Calculated properties

1. Au3Ga3Pd (C2/m): DFT (r2SCAN) states at the Fermi level 0.24 per eV per atom
2. Al2LaMg2 (I4/mmm): DFT (r2SCAN) states at the Fermi level 0.32 per eV per atom